Crystal	Symmetry	System	Theory	Surface energy per unit area [J m⁻²]
BaNbS₃	P6₃/mmc	(213̄0) slab	r2SCAN+rVV10	0.5
BeGeAsP	Cc	(221) surface	r2SCAN	1.1